{"formula": "CaBiO3", "sg": "C2/c", "xc": "DFT (r2SCAN)", "distance to the next valence band [eV]": 0.02}
{"formula": "SrScO(AsO₄)", "sg": "No. 15", "xc": "r²SCAN shifted to the HSE06 gap", "refractive index at 589 nm (nearly perpendicular to the bc plane)": 1.76, "refractive index at 589 nm (along b)": 1.82, "refractive index at 589 nm (at 5° from c)": 1.90}
{"formula": "Cu₂Al₂TeSe₃", "sg": "No. 5", "xc": "hybrid DFT (HSE06)", "theoretical band gap [eV]": 2.09}
{"formula": "CaV₂O₄", "sg": "No. 11", "xc": "r²SCAN+U", "electron density of states mass [m_e]": 11, "effective density of conduction states at 300 K [per cm³]": 9.3e+20, "distance to the next conduction band of its spin [eV]": 0.00, "hole mass [m_e]": 4.5, "hole density of states mass [m_e]": 7.8, "effective density of valence states at 300 K [per cm³]": 5.4e+20}